According to AM05, ordered Sr₀.₅Ca₀.₅MgAg₂ (space group Pmm2) ((010) plane strained biaxially by -1.2%) has a density of electronic states g(E) within roughly 0.2 eV on either side of the Fermi level of 0.470 states/eV per atom.